DFT results

1. a single Ir adatom on Ir(110)-(1×2), with missing rows: r2SCAN+rVV10 distance to the nearest Ir atom (at its lowest site) 2.55 Å, height above the clean surface's outermost atom (at its lowest site) -0.02 Å, Bader charge (at its lowest site) -0.04 e, magnitude of its Hirshfeld spin moment (at its lowest site) 0.33 μB